Calculated properties

formula & system & method & remark & formation energy of the most favorable site in the +2 charge state [eV] & formation energy of the most favorable site in the 0 charge state [eV] \\
\hline
missing oxygen atom in the amorphous In2O3 network & 180-atom sample no. 2, Fermi level at the conduction band minimum, against ½O2 & HISS & a learned potential made the glass; not checked against measurements & 2.12 & 2.70 \\